Task: estimate the HSE06 result for BaCaRe2H18 (barium calcium rhenium hydride) (P-3m1) (uniaxial strain ∥ [0001]: +2.4%).
Answer: theoretical bandgap 4.7 eV

Experiment gives unstrained KTa0.5Nb0.5O3 (alloy) a band gap of 3.6 eV.
Q: What does optB88-vdW give for K2TaNbO6 (potassium tantalum niobium oxide) (P4mm) (uniaxial strain ∥ [100]: -0.75%)?
A: The theoretical bandgap is 1.5 eV.

Q: What does HSE03 give for ordered Ga0.2Sc0.8N (I4/m)?
A: The theoretical bandgap is 1.4 eV.

Task: estimate the HSE06@PBE result for NaMgBO3 (C2/c) (uniaxial strain ∥ [100]: -0.5%).
Answer: theoretical bandgap 5.4 eV

Task: estimate the GLLB-SC result for Sn2HfGeSi2N8 (Cm).
Answer: theoretical bandgap 2.4 eV

Q: What does PBEsol give for FeNi2O4 (iron nickel oxide) (Fd-3m) (ε_biax = -2.25% in the (001) plane, all other strains zero) (remark: doubtful)?
A: The theoretical bandgap is 0.0 eV.

Q: What does PBEsol+D3(BJ) give for P4S5 (tetraphosphorus pentasulfide) (P21/m) (under 2 GPa)?
A: The theoretical bandgap is 1.9 eV.

Task: estimate the PBEsol result for ZrTaC2 (zirconium tantalum carbide) (R-3m) (uniaxial strain ∥ [0001]: -2%).
Answer: theoretical bandgap 0.0 eV